- amorphous SiO2 with 4.1 OH per nm², band of the antisymmetric Hf-O stretch of OH bonded to Hf (mixed with the motion of the slab's own bonds; one mode per cell) at the reacting site before the step O-H* + O-Hf(OH)3* → (O)2Hf(OH)2* + H2O (earlier: HfCl4 binds at O-H and loses Cl as HCl, then H2O replaces the grafted group's Cl with OH, releasing HCl (three times)), 1.5 nm² cell: DFT-PBEsol (remark: one small patch, and a learned potential made the glass) mean bond length ⟨r⟩ of the stretching bonds 1.927 angstrom
- β-Si3N4(0001) with 6.0 NH2 and 6.0 NH per nm², band of the antisymmetric C-H stretch of CH3 bonded to N (the higher in wavenumber of 2 such; one mode per cell) at the reacting site before the step N-Hf(NH2)(NEtMe)2* + NH3 → N-Hf(NH2)2(NEtMe)* + HNEtMe (earlier: Hf(NEtMe)4 binds at N-H and loses NEtMe as HNEtMe, then NH3 replaces the grafted group's NEtMe with NH2, releasing HNEtMe), 1.5 nm² cell: DFT-PBEsol mean bond length ⟨r⟩ of the stretching bonds 1.105 angstrom